DFT results

the gas-phase dissociative ionization e⁻ + RuI → Ru + I⁺ + 2 e⁻ by PBE0-D3(BJ)//ωB97X-D3(BJ) (remark: not checked against measurements; includes a large, rough spin-orbit shift; an atom's spin-orbit lowering may be too small) -> thermodynamic energy threshold E_thr at 0 K 12.94 eV
Si(100)-(2×1), with one H on each dimer atom, reaction Hacac → C5H8O2* (in which the surface's Si-Si bond parts; Hacac = acetylacetone (enol)), 1.18 nm² cell, gas at 10 Pa by transition-state theory on HSE06-D3(BJ)//r²SCAN+rVV10 (remark: r2SCAN+rVV10 missed its lab check on sticking probabilities; the product can fall back, so it assumes a further step that takes 1 s; with estimated vibrations) -> base-10 logarithm of the per-site net rate in s⁻¹ at 150 °C, assuming no competing reactions -14.4, base-10 logarithm of the per-site net rate in s⁻¹ at 250 °C, assuming no competing reactions -11.8, base-10 logarithm of the per-site net rate in s⁻¹ at 350 °C, assuming no competing reactions -10.0, base-10 logarithm of the per-site net rate in s⁻¹ at 450 °C, assuming no competing reactions -9.2
adsorbed O atoms on the Si-terminated RhSi(011) facet, MnP prototype, axis order b < a < c, in-plane cell area 1.58 nm² by r²SCAN+rVV10//rev-vdW-DF2 (remark: not checked against measurements; the surface itself rearranges; lies above a mixture of thinner and denser layers in rev-vdW-DF2; may be far too high, as forms that rebuild the surface were set aside) -> ΔEf per adsorbate at 13.3 nm^-2 vs. O2(g), mean -2.58 eV
B3-type AlN with Sc at 8.33% cation-site occupancy, relaxed lattice parameters and positions (zero stress), one Al44Sc4N48 SQS, no configurational averaging by HSE06 on r²SCAN+rVV10 geometries (remark: this method missed its lab check) -> calculated VBM–CBM gap (counting any defect levels) 4.49 eV
bare (0001) face of ruthenium, reaction Hf(NEtMe)4 → C12H31HfN4* + H* (by C-H scission; Hf(NEtMe)4 = tetrakis(ethylmethylamido)hafnium) at a full inhibitor layer of pyridine (bound by pyridine → pyridine*; 2.5 per nm²), A = 1.57 nm² per cell by r²SCAN+rVV10 (remark: not checked against measurements; the inhibitors move aside, over an unknown barrier) -> ETS relative to the separated reactants 0.06 eV, activation energy Ea referenced to the adsorbed state 0.37 eV, transition-state destabilization by the inhibitor (positive if raised), inhibited minus uninhibited surface at their respective best sites 3.52 eV, ΔE_rxn (separated reactants → adsorbed products) -0.39 eV
amorphous multicomponent oxide with In, Ga and Zn cations in a mole ratio of 2:1:1, O atom (bonded to 1 In and 2 Ga at 1.82 to 2.21 Å), sample 1, generated by quenching, no defect introduced by LAK on r²SCAN geometries (remark: such values missed their lab check; a learned potential made the glass) -> ¹⁷O quadrupole coupling constant (C_Q) 4.90 MHz
oxygen interstitial in a-InGaZnO4, site with a peroxide configuration at q = 0, O–Zn bonds of 1.95 and 2.06 Å on one O, O–Ga of 1.90 Å and O–In of 2.32 Å on the other by r²SCAN (remark: a learned potential made the glass; not checked against measurements, and a related check on crystals missed; a single hole may be bound too weakly; one site in one model) -> E_CBM - E(0/−) 0.09 eV, E_CBM - E(−/2−) 1.16 eV, E(0/−) - E_VBM 1.27 eV, E(−/2−) - E_VBM 0.20 eV
H2(ads) on CO-precovered Rh(111) with a CO areal density of 9.9 × 10^14 cm⁻², in-plane cell area 1.01 nm² by r²SCAN+rVV10//rev-vdW-DF2 (remark: the same calculation in rev-vdW-DF2 missed its lab check on clean surfaces; the slab's lower magnetic state isn't used) -> adsorption energy, with more negative values meaning stronger binding -0.33 eV
dissociation of adsorbed PF2 into adsorbed PF and F on the Al/Co-terminated CoAl(110) surface by rev-vdW-DF2 -> P-F separation at the saddle point for the dissociating bond 2.16 angstrom, abs(ν_imag) at the TS, rigid slab 67 cm^-1, Bader charge on the adsorbate in the transition state (net) -1.06 e, zero-point energy correction to the forward activation energy -0.03 eV
α-cristobalite SiO2(101) with 4.9 single silanols per nm², Si atom (in F2Si; bonded to 2 F, and to O and Si of the surface) of reacted SiF2 (turned into F2HOSi (with OH from the slab, on Si)), coverage 0.61 per nm² by r²SCAN on r²SCAN+rVV10 geometries (remark: other products may be lower) -> ground-state q_Bader(Si) 2.29 e, QTAIM charge of Si in the presence of the core hole, including the hole's charge 2.20 e, gain in QTAIM electron population of the adsorbate due to the core hole (exaggerates the charge transfer) 0.83
gas-phase reaction MoCl5(NH2Me) → MoCl5 + MeNH2 by PBE0-D3(BJ) (remark: this method missed its lab check) -> ΔH_diss(298 K) of the bond 116.7 kJ/mol, ΔS of reaction at T = 298 K and p = 1 bar 163 J/(mol K)
monoclinic ZrO2, Rh replacing Zr (Rh_{Zr}), total magnetic moment 2 μB for q = +1 and 1 μB for q = 0 by DD-r²SCAN -> E(+/0) - E_VBM 1.35 eV, E_CBM - E(+/0) 4.66 eV
dissociation of adsorbed CH2CHC into adsorbed CHCHC and H on the N/Ti-terminated TiN(100) surface by harmonic transition-state theory on rev-vdW-DF2 (remark: this method missed its lab check on barriers) -> log10 of the forward rate constant in s⁻¹ at 200 °C 0.9, log10 of the forward rate constant in s⁻¹ at 300 °C 3.0, log10 of the forward rate constant in s⁻¹ at 400 °C 4.4, lg(k_rev/s⁻¹) at 300 °C, site-normalised, unit coverages 10.3
γ-InSe [R3m], interstitial O by r²SCAN+rVV10 -> nearest-neighbour distance dNN of O (neighbour: In), charge 0 2.03 angstrom
2H-AlN, O at an interstitial site (O_{i}), ground-state configuration in each charge state by DD-r²SCAN (remark: the same atoms are lower as another defect; not checked against measurements) -> Ω_rel for q = +1 with EF at the valence-band maximum 10.5 Å3, relaxation volume ΔV_rel of the +1 charge state, Fermi energy at the conduction band edge 17.5 Å3, linear strain dependence of the formation energy under in-plane biaxial tension on (001), defect charge +1, Fermi level pinned at the valence band edge -137 meV/%, lowest slope of formation energy vs. tensile strain among defect orientations, uniaxial stress along [100], charge +1, Fermi level at the valence band maximum -73 meV/%, maximum strain derivative of the defect formation energy over orientations, uniaxial tension along [100], charge state +1, Fermi level at the VBM 1 meV/%
CH3CH2CH2CH adsorbed on Ru/Si-terminated CsCl-type RuSi(110) by r²SCAN+rVV10//rev-vdW-DF2 (remark: the same calculation in rev-vdW-DF2 missed its lab check) -> reaction energy of formation from gaseous CH4 and gaseous H2 3.20 eV
ZnO (wurtzite), Li content 4.17% and Y content 4.17% of cation sites, relaxed lattice parameters and positions (zero stress), one Zn44Li2Y2O48 SQS, no configurational averaging by LDA (remark: not checked against measurements) -> longitudinal wave velocity along the c axis at constant electric displacement 6.27 km s⁻¹
reaction Ta((CH3)3CN)(N(CH3)2)3* → Ta((CH3)3CN)(CH3NCH2)(N(CH3)2)2* + H* on N-terminated ε-TaN(10-11) by r²SCAN+rVV10//rev-vdW-DF2 (remark: this method puts whole depositions too far uphill) -> reaction energy for separately adsorbed reactants and products -1.01 eV
C [Fd-3m], substitutional Sc dopant (Sc_{C}), charge state +1, free-carrier scattering neglected by r²SCAN + T-matrix and Boltzmann transport (remark: this method missed its lab check on dopants that give free carriers; rough, as it's largely extrapolated to long waves; rough, as its electronic state depends on the k-points) -> lattice thermal conductivity at room temperature for a defect concentration of 1 × 10²¹ cm⁻³ 138 W m-1 K-1
amorphous In-Ga-O with In:Ga = 1:2, In atom (neighbours O at 2.06, 2.10, 2.14, 2.15 and 2.16 Å; nearest metal Ga at 3.13 Å; 3.86 Å from the defect) at an O vacancy (charge +1; the missing O was bonded to 1 In and 2 Ga; nearest metals In at 2.1 Å, Ga at 2.3 Å, Ga at 2.4 Å, In at 3.1 Å and Ga at 3.5 Å) by HSE06 on r²SCAN geometries (remark: a learned potential made the glass; this form is never the stable one in HSE06) -> site-projected s spin magnetisation (PAW sphere) 0.002 electrons, p-orbital spin population in the atom's PAW sphere 0.000 electrons, d-orbital spin population in the atom's PAW sphere 0.000 electrons
ZnO (P63mc) at a doping level of 1.2×10²¹ cm⁻³ (2.78% substitution of O by Se), neutral dopants on a regular lattice, r2SCAN cell of the dopant-free crystal, SOC off by TASK on r²SCAN geometries (remark: not checked against measurements) -> dopant-induced energy shift of the lowest-lying state split from the valence-band edge -0.143 eV, VBM spectral weight (lowest split component) 39 %, dopant-induced energy shift of the second-lowest-lying state split from the valence-band edge 0.218 eV, spectral weight of the second-lowest sublevel of the split valence band edge 53 %
Pbcn-phase Hf0.5Zr0.5O2 with Si substituting 12.5% of the cations, relaxed lattice parameters and positions (zero stress), one Hf14Zr14Si4O64 SQS, no configurational averaging by HSE06 on r²SCAN+rVV10 geometries (remark: not checked against measurements) -> calculated VBM–CBM gap (counting any defect levels) 5.75 eV
4H-SiC, Au at an interstitial site (Au_{i}), total magnetic moment 1 μB for q = 0 and 0 μB for q = -1, metastable configuration at q = 0 by r²SCAN + one-dimensional multiphonon theory with HSE06 coupling (remark: one charge is never the lowest (negative U); such values missed their lab check badly, and real capture can be far faster) -> direct nonradiative multiphonon electron capture cross section at room temperature, initial charge state 0 2.6e-15 cm²
I atom transfer from adsorbed SiBr2I2 to the Si-terminated C54-TiSi2(111) surface, leaving SiBr2I* by optB88-vdW//rev-vdW-DF2 (remark: the same calculation in rev-vdW-DF2 missed its lab check) -> Ea from the adsorbed reactant 0.14 eV, saddle-point energy with respect to the gaseous reactant -0.63 eV